Simulation summary

Q: What does r2SCAN+rVV10 give for an adsorbed manganese cluster of 3 atoms on single-layer WS$_2$ (without surface reaction) (remark: this method missed its lab check; its magnetic state differs between methods)?
A: The energy of the heaped or upright form less the flat-lying form is 0.64 eV.

Q: What does DFT-PBEsol give for Sb_6 on TiN(111) with the next N plane completely substituted by NH groups (without surface reaction) (remark: the same calculation in r2SCAN+rVV10 missed its lab check; the flat form may be barely stable, or a saddle; an idealized termination; the flat form isn't level)?
A: The energy of the heaped or upright form less the flat-lying form is -1.64 eV.

Task: estimate the RPBE result for platinum cluster (n = 4) on a bare WC(0001) substrate with an tungsten-terminated surface (without surface reaction) (remark: the same calculation in r2SCAN+rVV10 missed its lab check; a larger cell may hold a lower, longer shape).
Answer: energy of the heaped or upright form less the flat-lying form 1.48 eV

Q: What does r2SCAN+rVV10 give for a 2-atom Au cluster on bare Ge(100), with buckled dimers (p(2×2)) (unreacted with the surface) (remark: this method missed its lab check; may include a change of the surface itself)?
A: The energy of the heaped or upright form less the flat-lying form is 1.91 eV.

Q: What does HSE06+D3(BJ)//r2SCAN+rVV10 give for a 6-atom Ru cluster on monolayer 1T-HfS2 (unreacted with the surface) (remark: the same calculation in r2SCAN+rVV10 missed its lab check; a larger cell may hold a lower, longer shape; rests on an intact structure that is metastable against reacting with the surface; the flat form isn't level)?
A: The energy of the heaped or upright form less the flat-lying form is 0.04 eV.

Q: What does r2SCAN+rVV10 give for Rh_6/β-Mo$_2$N(001) (bare surface) (without surface reaction) (remark: this method missed its lab check; the program warned about an electronic state; the slab's magnetism may be an artefact; the flat form isn't level)?
A: The energy of the heaped or upright form less the flat-lying form is 0.27 eV.

Q: What does rev-vdW-DF2 give for Ta_4 supported on hydroxylated α-Al$_2$O$_3$ (0001) with 15.3 bridging OH/nm² (without surface reaction) (remark: the same calculation in r2SCAN+rVV10 missed its lab check; rests on an intact structure that is metastable against reacting with the surface; the flat form isn't level)?
A: The energy of the heaped or upright form less the flat-lying form is -0.66 eV.

Task: estimate the rev-vdW-DF2 result for a 6-atom Ru cluster on bare β-Si3N4(0001) (unreacted with the surface) (remark: the same calculation in r2SCAN+rVV10 missed its lab check; the surface is metastable, as it has a lower form).
Answer: energy of the heaped or upright form less the flat-lying form 0.65 eV

Task: estimate the DFT-PBEsol result for Ta ad-cluster of 6 atoms on W(110) (without surface reaction) (remark: the same calculation in r2SCAN+rVV10 missed its lab check).
Answer: energy of the heaped or upright form less the flat-lying form 1.33 eV

Task: estimate the HSE06+D3(BJ)//r2SCAN+rVV10 result for a 6-atom Rh cluster on monolayer MoS2 (unreacted with the surface) (remark: the same calculation in r2SCAN+rVV10 missed its lab check; the flat form isn't level).
Answer: energy of the heaped or upright form less the flat-lying form -0.39 eV

Q: What does DFT-PBEsol give for Ta ad-cluster of 6 atoms on Cu(111) (without surface reaction) (remark: the same calculation in r2SCAN+rVV10 missed its lab check; a larger cell may hold a lower, longer shape)?
A: The energy of the heaped or upright form less the flat-lying form is -0.45 eV.

Task: estimate the RPBE result for a supported Rh_4 cluster on the θ-TaN(0001) surface with a complete NH layer in the next N positions (without surface reaction) (remark: the same calculation in r2SCAN+rVV10 missed its lab check; a lower flat form between the capping groups may have been missed; rests on an intact structure that is metastable against reacting with the surface; an idealized termination).
Answer: energy of the heaped or upright form less the flat-lying form -0.90 eV

Task: estimate the DFT-PBEsol result for Pt ad-cluster of 5 atoms on Ru(0001) (without surface reaction) (remark: the same calculation in r2SCAN+rVV10 missed its lab check; a larger cell may hold a lower, longer shape).
Answer: energy of the heaped or upright form less the flat-lying form 1.31 eV

Q: What does r2SCAN+rVV10 give for a 2-atom Sb cluster on Si(111), with one H on each top Si atom (unreacted with the surface) (remark: this method missed its lab check; rests on an intact structure that is metastable against reacting with the surface)?
A: The energy of the heaped or upright form less the flat-lying form is 0.03 eV.

Q: What does DFT-PBEsol give for iron cluster (n = 6) on a bare monoclinic-phase HfO$_2$($\bar{1}$11) substrate (without surface reaction) (remark: the same calculation in r2SCAN+rVV10 missed its lab check; the flat form isn't level)?
A: The energy of the heaped or upright form less the flat-lying form is -0.85 eV.

Q: What does rev-vdW-DF2 give for the Rh3 cluster on a (101)-oriented α-cristobalite SiO$_2$ substrate with an areal density of 4.9 Si-CH$_3$/nm² (without surface reaction) (remark: the same calculation in r2SCAN+rVV10 missed its lab check; rests on an intact structure that is metastable against reacting with the surface)?
A: The energy of the heaped or upright form less the flat-lying form is -0.53 eV.